DFT results

| Compound | Symmetry | Case | Functional | Remark | Density of states within about 0.4 eV of the Fermi energy [states/eV per atom] |
|---|---|---|---|---|---|
| Mg5Al9 | R-3m | neutral Mg-on-Al antisite (site 2 of 3), 56-atom cell | mBEEF | - | 0.400 |
| LaLiSn2 | Cmcm | - | HSEsol | - | 0.227 |
| CdO3Zn2 | Fmmm | - | DFT-PBEsol | doubtful: it relaxed to a cell whose proportions differ from the given one's by over 8% | 0.106 |
| Pt4CuAl7 | R3m | neutral Pt vacancy (site 3 of 4), 48-atom cell | DFT-PBEsol | - | 0.384 |
| Ba3LiO9Ta2 | P-3m1 | Ru at the Ta position, 1/6 substitution | DFT-PBEsol | - | 0.408 |
| delta′-NTi2 | I4_1/amd | vanadium at the Ti position, 12.5% V doping | DFT-r2SCAN | - | 0.511 |
| SrCuAs | I41md | - | DFT-PBEsol | - | 0.254 |
| Au5CuBi | P4/mmm | Ge substituting for Bi, 1 in 4 | AM05 | - | 0.344 |